Computed values

With PBEsol, we obtain for Nb2Mo4IrGa intermetallic (space group Pm, monoclinic) a Debye temperature ΘD from the average sound velocity of 389.7 K.